2H-AlN, C–Li defect pair (C(N)–Li(Al)), charge -2, spin 1/2, about C3v symmetry, nucleus: Al with 4 N at 1.90 to 1.94 Å, 2.8 Å from the atom with the most spin
functional: DD-PBE0 on HSE06 geometries
remark: the isotropic part lacks core polarization
isotropic ²⁷Al hyperfine coupling a: -8.23 MHz
axial ²⁷Al hyperfine coupling b (A∥ = a + 2b): 0.87 MHz

ZrO2 (Pca2₁) doped with Ce at 6.25% of the cation sublattice, (001)-oriented film at +2% biaxial strain, single Zr30Ce2O64 special quasirandom structure, lowest unconstrained polarization-switching path found for 32 formula units
functional: LDA
remark: not checked against measurements; the path passes a structure below both polar states
switching barrier: 22.9 meV per formula unit

amorphous In-Ga-Zn oxide (In:Ga:Zn = 1:4:1), O atom (bonded to 3 Ga; 3.55 Å from the defect) at an O vacancy holding two H (charge 0; as two H on metals; the missing O was bonded to 3 Ga and 1 Zn; nearest metals Ga at 1.7 Å, Ga at 2.0 Å, Ga at 2.4 Å, Zn at 2.7 Å and Ga at 3.5 Å)
functional: r2SCAN
remark: such values missed their lab check; a learned potential made the glass
quadrupole coupling C_Q of ¹⁷O: 5.69 MHz
field-gradient asymmetry η: 0.27

4H-SiC (P63mc), interstitial Pt, 4H polytype, charge -1, spin 1/2, about C1 symmetry, nucleus: Si with 2 C at 1.81 to 1.85 Å, 1 Pt at 2.13 Å and 2 Si at 2.54 to 2.57 Å, with the most spin
functional: PBEsol on HSE06 geometries
net spin on the atom (in its Voronoi cell): 0.274 electrons